First-principles data

| Formula | Case | Theory | Remark | log₁₀ Dq (cm² s⁻¹), q = +2, at 100 °C | log₁₀ Dq (cm² s⁻¹), q = +2, at 200 °C | log₁₀ Dq (cm² s⁻¹), q = +2, at 300 °C | log₁₀ Dq (cm² s⁻¹), q = +2, at 400 °C |
|---|---|---|---|---|---|---|---|
| an O vacancy in amorphous InGaZnO4 (cooled at 270 K/ps) | 168-atom sample no. 2 | DD-PBE0 + transition-state theory with r2SCAN prefactors | a learned potential made the glass; not checked against measurements; corrected for the glass's own relaxation | -22.0 | -16.9 | -13.6 | -11.5 |